Simulation summary

DFT (r2SCAN) run on NiAs-type VP (P6_3/mmc) finished: density = 4.86 g/cm³, energy relative to competing phases = -65 meV atom⁻¹, cohesive energy Ec = 4.95 eV/atom, D(EF) = 0.38 per eV per atom [experimental value: density = 4.7 g/cm³ (NiAs type, 298 K)]
r2SCAN+rVV10 run on ZrSnB2O6 (R-3) finished: density = 4.53 g/cm³, energy relative to competing phases = 100 meV atom⁻¹, cohesive energy Ec = 6.57 eV/atom
DFT (r2SCAN) run on NiLa2BaO5 (I4/mcm) finished: density = 6.69 g/cm³, energy relative to competing phases = 39 meV atom⁻¹, cohesive energy Ec = 6.12 eV/atom
DFT (PBEsol) run on Ti5Hg3B4CN (P3m1) finished: density = 8.83 g/cm³, energy relative to competing phases = 30 meV atom⁻¹, D(EF) = 0.38 per eV per atom
r2SCAN+rVV10 run on Cd3TeSe2 (P3m1) finished: density = 5.68 g/cm³, energy relative to competing phases = 16 meV atom⁻¹, cohesive energy Ec = 2.62 eV/atom
r2SCAN+rVV10 run on ZnCu2GeTeS3 (Cm) finished: density = 5.03 g/cm³, energy relative to competing phases = 50 meV atom⁻¹, cohesive energy Ec = 3.65 eV/atom
r2SCAN+rVV10 run on Si (Pbam) finished: density = 2.26 g/cm³, cohesive energy Ec = 4.78 eV/atom [experimental value: Si (Fd-3m): density = 2.33 g/cm³ (bulk), cohesive energy = 4.63 eV per atom (0 K)]
DFT (r2SCAN) run on AcPd5Si (P4/mmm) finished: density = 10.47 g/cm³, energy relative to competing phases = 80 meV atom⁻¹, cohesive energy Ec = 4.79 eV/atom, D(EF) = 0.17 per eV per atom